Formula  Symmetry  Method  Conduction-band effective mass [mₑ]
cubic LiLu4InS8  F-43m  optB88-vdW  0.22